Calculated properties

Formula  Symmetry  System  Theory  Remark  Result
Y2Rh3Au  R-3m  nickel substituting for gold, 1 in 4  GGA-PBEsol  -  electronic DOS in a window of about ±0.4 eV centered on the Fermi energy 0.775 states/eV per atom
Rh2InP  Pmmn  neutral rhodium-on-indium antisite, 32-atom cell  GGA-PBEsol  -  electronic DOS in a window of about ±0.4 eV centered on the Fermi energy 0.434 states/eV per atom
Sc8C3N  R-3m  neutral N vacancy, 48-atom cell  GAM  -  electronic DOS in a window of about ±0.4 eV centered on the Fermi energy 0.666 states/eV per atom
VMn2As  Fm-3m  -  HLE17  -  electronic DOS in a window of about ±0.4 eV centered on the Fermi energy 0.354 states/eV per atom
PtCoO2  R-3m  Li substituting for Co, 1 in 7  HSE06 hybrid DFT  -  electronic DOS in a window of about ±0.4 eV centered on the Fermi energy 0.198 states/eV per atom
double perovskite Ba2NiOsO6  -  yttrium substituting for barium, 1 in 8  GGA-PBEsol  -  electronic DOS in a window of about ±0.4 eV centered on the Fermi energy 0.479 states/eV per atom; DOS spin polarization near E_F 36.02 %; total magnetic moment per cell 16.2 μ_B; largest local magnetic moment (spin contribution) 1.606 μ_B
Zr3CP  Cmcm  -  WC  -  electronic DOS in a window of about ±0.4 eV centered on the Fermi energy 0.469 states/eV per atom
Ca2Pt7GaP3  F222  antimony substituting for phosphorus (4-fold site), 1 in 12  GGA-PBEsol  doubtful: it relaxed to a cell whose proportions differ from the given one's by over 8%  electronic DOS in a window of about ±0.4 eV centered on the Fermi energy 0.352 states/eV per atom
Ti3AsN  Cmcm  neutral arsenic-site vacancy, 30-atom cell  OFR2  -  electronic DOS in a window of about ±0.4 eV centered on the Fermi energy 0.594 states/eV per atom
HfWSi  Pnma  Au substituting for Hf, 1 in 8  HSE06 hybrid DFT  -  electronic DOS in a window of about ±0.4 eV centered on the Fermi energy 0.260 states/eV per atom
YAuBi2  P4/mmm  -  r2SCAN+SOC  -  electronic DOS in a window of about ±0.4 eV centered on the Fermi energy 0.477 states/eV per atom
antiperovskite La3InO  Pm-3m  -  v2-sregTM  -  electronic DOS in a window of about ±0.4 eV centered on the Fermi energy 0.688 states/eV per atom
AgInS2  Pmn2_1  arsenic substituting for sulfur (next to 1 Ag and 3 In), 1 in 16  r2SCAN meta-GGA  -  electronic DOS in a window of about ±0.4 eV centered on the Fermi energy 0.132 states/eV per atom
Mg2Sc6CO  Fm-3m  zinc substituting for magnesium, 1 in 6  GGA-PBEsol  -  electronic DOS in a window of about ±0.4 eV centered on the Fermi energy 0.923 states/eV per atom
Heusler-type Mn3Si  -  rhodium substituting for silicon, 12.5% Rh  r2SCAN meta-GGA  doubtful: the cells may be in different spin or electronic states, so their differences needn't come from the stated change  electronic DOS in a window of about ±0.4 eV centered on the Fermi energy 0.593 states/eV per atom; DOS spin polarization near E_F 39.82 %; total magnetic moment per cell 55.12 μ_B; largest local magnetic moment (spin contribution) 3.263 μ_B
Hf2Zr2Al3  P6/mmm  tantalum substituting for zirconium, 1 in 12  r2SCAN+SOC  -  electronic DOS in a window of about ±0.4 eV centered on the Fermi energy 0.517 states/eV per atom